Computed values

crystal & method & remark & result \\
\hline
non-crystalline Ga₁₂Ge₂₃Sb₂₄Se₄₁ & r2SCAN+D3 & a learned potential made the glass & formation energy E_f -0.170 eV/atom \\
non-crystalline (Y₂O₃)₀.₆₁₃(TiO₂)₀.₃₈₇ & r2SCAN with HSE06's shift & a learned potential made the glass & calculated E_Tauc 4.70 eV; n (λ = 633 nm) 2.065 \\
non-crystalline Zr₀.₅₄Si₀.₁₈Sr₀.₁₆Hf₀.₁₂O₁.₀₇₉N₀.₅₀₈ & r2SCAN with HSE06's shift & a learned potential made the glass & calculated E_Tauc 3.65 eV; n (λ = 633 nm) 2.211 \\
non-crystalline Ga₃₀Ge₁₄As₆Te₅₀ & r2SCAN with HSE06's shift & a learned potential made the glass & n (λ = 1550 nm) 3.659 \\
non-crystalline (Y₂O₃)₀.₃₅₁(TiO₂)₀.₆₄₉ & DFT (r2SCAN) & a learned potential made the glass & static dielectric constant ε0 21.8 \\
non-crystalline Al₀.₆₁Si₀.₃₉O₁.₃₁₈N₀.₂₅₁ & r2SCAN+rVV10 & a learned potential made the glass & density ρ 2.922 g/cc; Young modulus 135 GPa; cation coordination number (mean) 4.24; mean bond length 1.761 Å; ΔEf -2.75 eV/atom \\
amorphous Si oxynitride with 53% N & r2SCAN with HSE06's shift & a learned potential made the glass & calculated E_Tauc 4.99 eV; n (λ = 633 nm) 1.785 \\
non-crystalline (Ta₂O₅)₀.₉₀₅(HfO₂)₀.₀₉₅ & r2SCAN+rVV10 & a learned potential made the glass & density ρ 7.657 g/cc; Young modulus 107 GPa; cation coordination number (mean) 5.78; mean bond length 1.973 Å; ΔEf -3.06 eV/atom \\
non-crystalline B₀.₅Si₀.₅O₀.₇N₀.₇ & DFT (r2SCAN) & a learned potential made the glass & static dielectric constant ε0 5.26 \\
non-crystalline Ge₁₅Sb₂₃S₆₂ & DFT (r2SCAN) & a learned potential made the glass & static dielectric constant ε0 14.7 \\
non-crystalline (ZnO)₀.₄₀₃(In₂O₃)₀.₁₅₆(SnO₂)₀.₂₉₉(Ga₂O₃)₀.₁₄₃ & r2SCAN+rVV10 & a learned potential made the glass & density ρ 6.184 g/cc; Young modulus 113 GPa; cation coordination number (mean) 5.07; mean bond length 2.038 Å; ΔEf -1.78 eV/atom \\
amorphous La72Ti19Nb9 oxide & DFT (r2SCAN) & a learned potential made the glass & static dielectric constant ε0 25.0 \\